First-principles data

Formula & Symmetry & Case & Theory & Typical distance from Pd to the nearest Pd [Å] & Typical distance from Pd to the nearest Ni [Å] & Typical distance from Pd to the nearest Si [Å] & Typical distance from Ni to the nearest Ni [Å] & Typical distance from Ni to the nearest Si [Å] & Typical distance from Si to the nearest Si [Å] \\
\hline
nickel monosilicide & No. 62 & randomly distributed substitutional Pd on Ni sites, Ni-site fraction 24%, overall site fraction 12.0/100 & DFT (PBEsol) & 2.79 & 2.72 & 2.37 & 2.68 & 2.28 & 2.63 \\